Computed values

wurtzite aluminium nitride, Be–Li complex (Be_Al–Li_Al), charge -1, spin 1, about C1 symmetry, nucleus: Al with 4 N at 1.85 to 1.92 Å, 3.09 Å from the atom with the most spin; hybrid DFT (HSE06) (remark: the isotropic part lacks core polarization); principal ²⁷Al hyperfine value (smallest in size): -12.2 MHz; principal ²⁷Al hyperfine value (middle in size): -13.6 MHz; principal ²⁷Al hyperfine value (largest in size): -13.9 MHz
alpha-Al2O3 (R-3c), Rh on Al's site, charge -1, spin 1/2, about C1 symmetry, nucleus: Al with 6 O at 1.82 to 2.03 Å, 2.76 Å from the atom with the most spin; hybrid DFT (HSE06) (remark: the isotropic part lacks core polarization); principal ²⁷Al hyperfine value (smallest in size): -3.09 MHz; principal ²⁷Al hyperfine value (middle in size): -5.16 MHz; principal ²⁷Al hyperfine value (largest in size): -5.40 MHz